- α-cristobalite SiO2(101) with 4.9 single silanols per nm², band of the symmetric N-C stretch of CH3 bonded to N (the higher in wavenumber of 2 such; 2 modes per cell) at the reacting site after the step Al-O-H* + Hf(NMe2)4 → Al-O-Hf(NMe2)3* + HNMe2 (earlier: AlMe3 monomer binds at O-H and loses Me as CH4, then H2O replaces the grafted group's Me with OH, releasing CH4 (twice)), 1.6 nm² cell: r2SCAN+rVV10 (remark: such values missed their lab check in r2SCAN+rVV10; the product may have lower forms) harmonic band position averaged over modes with intensities as weights 970 cm-1, harmonic wavenumber after deuteration (H → D) 838 cm-1
- hydroxylated α-Al₂O₃(0001) (15.3 bridging OH/nm²), band of the wag of CH2 bonded to two C (one mode per cell) at the reacting site after the step O-H* + Si(nPr)Cl3 → O-Si(nPr)Cl2* + HCl, 1.4 nm² surface cell: r2SCAN+rVV10 (remark: such values missed their lab check in r2SCAN+rVV10; the product may have lower forms) band position (harmonic approximation) 1369 cm-1
- wurtzite GaN [P63mc], B on Ga's site next to Mn on Ga's site, charge +2, Cs symmetry, local vibrational mode: the 8th highest of 8 found about its light atoms, in a phonon gap: r2SCAN (remark: its lab check passed, but had no case like this) harmonic wavenumber ν̃ 419 cm-1, harmonic wavenumber ν̃ after ¹¹B → ¹⁰B isotope substitution of the defect boron atom 423 cm-1
- hydroxylated m-HfO₂(-111) with 2.3 terminal and 2.3 bridging OH groups per nm², band of the bend of OH bonded to two Hf (mixed with the Si-O stretch of O bonded to Hf and Si; the higher in wavenumber of 2 such; one mode per cell) at the reacting site after the step O-H* + SiMe3Cl → O-SiMe3* + HCl, 1.3 nm² surface cell: r2SCAN+rVV10 (remark: such values missed their lab check in r2SCAN+rVV10; the product may have lower forms) band position (harmonic approximation) 984 cm-1